With GGA-PBE, we obtain for Li3ZnH5 in I4/mcm, no. 140 a density of 1.85 g/cm³, an energy above competing phases of 98 meV/atom and a cohesive energy of 2.10 eV/atom. With r²SCAN, we obtain for YCuAl in P-62m, no. 189 a density of 5.22 g/cm³, an energy above competing phases of -63 meV/atom, a cohesive energy of 4.35 eV/atom and a states at Fermi level of 0.60 per eV per atom.